Formula	Space group	Case	Functional	Remark	Result
PbSiCSn	Pmm2	sheet, 3 layers	rev-vdW-DF2	-	average nearest-neighbor distance ⟨d_NN⟩ 2.215 Å; thickness d from the bottommost to the topmost atom 21.81 Å; average layer-to-layer distance 8.502 Å
InAlTe3	Cm	2D sheet, 1 monolayer	PBE+D3(BJ)	-	average nearest-neighbor distance ⟨d_NN⟩ 2.748 Å; thickness d from the bottommost to the topmost atom 6.860 Å; a 4.122 Å; lattice constant b 7.152 Å
wurtzite ZnTe	P63mc	(10-10) surface, 3.8 Å film	PBE	-	average nearest-neighbor distance ⟨d_NN⟩ 2.600 Å; separation of the film's two opposite outermost atomic planes 1.883 Å; minimum interatomic distance 2.600 Å
AsI3 (arsenous iodide)	P-31m	2D sheet, 3-layer stack	PBE+D3(BJ)	-	average nearest-neighbor distance ⟨d_NN⟩ 2.870 Å; thickness d from the bottommost to the topmost atom 17.04 Å; average layer-to-layer distance 6.837 Å
CuPt-ordered GaAs0.5Sb0.5	R3m	(11-20)-oriented surface, slab thickness = 8.5 Å	PBE	-	average nearest-neighbor distance ⟨d_NN⟩ 2.534 Å; separation of the film's two opposite outermost atomic planes 7.264 Å; minimum interatomic distance 2.476 Å
ordered Hf0.5Zr0.5Se2	P2_1/m	2D sheet, 2-layer stack	PBE+D3(BJ)	-	average nearest-neighbor distance ⟨d_NN⟩ 2.673 Å; thickness d from the bottommost to the topmost atom 9.274 Å; average layer-to-layer distance 6.077 Å
Ru4CoNiAl6	Cmmm	(010)-oriented surface, slab thickness = 18.5 Å	PBEsol	-	average nearest-neighbor distance ⟨d_NN⟩ 2.513 Å; separation of the film's two opposite outermost atomic planes 16.43 Å; minimum interatomic distance 2.480 Å
Pt3Pd2	C2/m	(001)-oriented surface, slab thickness = 13.1 Å	PBEsol	-	average nearest-neighbor distance ⟨d_NN⟩ 2.695 Å; separation of the film's two opposite outermost atomic planes 11.99 Å; minimum interatomic distance 2.651 Å
AgBiAsI	R3m	(11-20)-oriented surface, slab thickness = 8.3 Å	PBE	doubtful: the cells may differ in a second way, such as a distortion that only some of them made, so their differences needn't come from the stated change	average nearest-neighbor distance ⟨d_NN⟩ 2.664 Å; separation of the film's two opposite outermost atomic planes 7.918 Å; minimum interatomic distance 2.527 Å
Pb6SeTe5	P-3m1	(10-10)-oriented surface, slab thickness = 11.7 Å	r2SCAN	-	average nearest-neighbor distance ⟨d_NN⟩ 3.053 Å; separation of the film's two opposite outermost atomic planes 10.73 Å; minimum interatomic distance 2.890 Å
ordered MoSe1.4Te0.6	Cm	2D sheet, 2-layer stack	PBE+D3(BJ)	-	average nearest-neighbor distance ⟨d_NN⟩ 2.564 Å; thickness d from the bottommost to the topmost atom 10.16 Å; average layer-to-layer distance 6.572 Å
HfCoNiSi2	I-4m2	(100)-oriented surface, slab thickness = 5.5 Å	PBEsol	-	average nearest-neighbor distance ⟨d_NN⟩ 2.311 Å; separation of the film's two opposite outermost atomic planes 4.134 Å; minimum interatomic distance 2.166 Å
ordered W0.5Mo0.5Te2	Pmn2_1	2D sheet, 1 monolayer	PBE+D3(BJ)	-	average nearest-neighbor distance ⟨d_NN⟩ 2.741 Å; thickness d from the bottommost to the topmost atom 4.171 Å; a 3.435 Å; lattice constant b 6.282 Å
D03 Fe3Ga	-	(110)-oriented surface, slab thickness = 6.0 Å	PBEsol	-	average nearest-neighbor distance ⟨d_NN⟩ 2.429 Å; separation of the film's two opposite outermost atomic planes 4.315 Å; minimum interatomic distance 2.389 Å
C40 niobium disilicide	P6_422	(0001)-oriented surface, slab thickness = 8.8 Å	PBEsol	-	average nearest-neighbor distance ⟨d_NN⟩ 2.565 Å; separation of the film's two opposite outermost atomic planes 6.606 Å; minimum interatomic distance 2.541 Å
Mo2N (dimolybdenum nitride)	R-3m	(10-11)-oriented surface, slab thickness = 7.3 Å	LDA	-	average nearest-neighbor distance ⟨d_NN⟩ 2.062 Å; separation of the film's two opposite outermost atomic planes 5.585 Å; minimum interatomic distance 2.022 Å
β-cristobalite SiO2	I-42d	(110) surface, 8.8 Å film	PBEsol	-	average nearest-neighbor distance ⟨d_NN⟩ 1.592 Å; separation of the film's two opposite outermost atomic planes 8.145 Å; minimum interatomic distance 1.520 Å
AuCuSn2	Imm2	(010) surface, 10.7 Å film	PBE	-	average nearest-neighbor distance ⟨d_NN⟩ 2.681 Å; separation of the film's two opposite outermost atomic planes 10.40 Å; minimum interatomic distance 2.533 Å
HfTaC2	P4/mmm	(110)-oriented surface, slab thickness = 6.8 Å	PBEsol	-	average nearest-neighbor distance ⟨d_NN⟩ 2.203 Å; separation of the film's two opposite outermost atomic planes 4.583 Å; minimum interatomic distance 2.087 Å
RuNi2Si6	Immm	(110)-oriented surface, slab thickness = 6.3 Å	PBE	-	average nearest-neighbor distance ⟨d_NN⟩ 2.340 Å; separation of the film's two opposite outermost atomic planes 4.495 Å; minimum interatomic distance 2.321 Å
NbW	Cmmm	(010)-oriented surface, slab thickness = 6.7 Å	LDA	-	average nearest-neighbor distance ⟨d_NN⟩ 2.720 Å; separation of the film's two opposite outermost atomic planes 4.567 Å; minimum interatomic distance 2.674 Å
Y2Sc3N5	I4/mmm	(110)-oriented surface, slab thickness = 7.0 Å	PBEsol	-	average nearest-neighbor distance ⟨d_NN⟩ 2.219 Å; separation of the film's two opposite outermost atomic planes 4.799 Å; minimum interatomic distance 2.136 Å
ordered ZrSi0.5Ge0.5	Pmn2_1	(010)-oriented surface, slab thickness = 7.0 Å	PBEsol	-	average nearest-neighbor distance ⟨d_NN⟩ 2.589 Å; separation of the film's two opposite outermost atomic planes 5.278 Å; minimum interatomic distance 2.512 Å
Ca2SbCl	P3m1	(11-20)-oriented surface, slab thickness = 9.2 Å	PBEsol	-	average nearest-neighbor distance ⟨d_NN⟩ 2.810 Å; separation of the film's two opposite outermost atomic planes 7.277 Å; minimum interatomic distance 2.675 Å
hcp hafnium metal	-	(11-20)-oriented surface, slab thickness = 4.8 Å	PBE	-	average nearest-neighbor distance ⟨d_NN⟩ 2.975 Å; separation of the film's two opposite outermost atomic planes 2.963 Å; minimum interatomic distance 2.963 Å
osbornite (titanium(III) nitride)	-	(001)-oriented surface, slab thickness = 10.5 Å	PBEsol	-	average nearest-neighbor distance ⟨d_NN⟩ 2.060 Å; separation of the film's two opposite outermost atomic planes 8.537 Å; minimum interatomic distance 1.993 Å
ScHf5	P-62m	(10-10)-oriented surface, slab thickness = 4.8 Å	PBEsol	-	average nearest-neighbor distance ⟨d_NN⟩ 2.941 Å; separation of the film's two opposite outermost atomic planes 2.933 Å; minimum interatomic distance 2.915 Å
PtSSe	P-3m1	sheet, 1 layer	PBE+D3(BJ)	-	average nearest-neighbor distance ⟨d_NN⟩ 2.442 Å; thickness d from the bottommost to the topmost atom 2.573 Å; a 3.619 Å
MgSb2O6 (magnesium antimonate)	P4_2/mnm	(100)-oriented surface, slab thickness = 4.7 Å	r2SCAN	-	average nearest-neighbor distance ⟨d_NN⟩ 1.926 Å; separation of the film's two opposite outermost atomic planes 4.452 Å; minimum interatomic distance 1.859 Å
α-tin(II) oxide	P4/nmm	2D sheet, 2-layer stack	PBE+D3(BJ)	-	average nearest-neighbor distance ⟨d_NN⟩ 2.238 Å; thickness d from the bottommost to the topmost atom 7.154 Å; average layer-to-layer distance 4.806 Å
WMoGeSi3	P4mm	(110) surface, 9.1 Å film	PBEsol	-	average nearest-neighbor distance ⟨d_NN⟩ 2.528 Å; separation of the film's two opposite outermost atomic planes 7.191 Å; minimum interatomic distance 2.476 Å
ordered Cd0.25Hg0.25Zn0.5S	Cm	(010)-oriented surface, slab thickness = 5.9 Å	PBEsol	-	average nearest-neighbor distance ⟨d_NN⟩ 2.324 Å; separation of the film's two opposite outermost atomic planes 4.451 Å; minimum interatomic distance 2.242 Å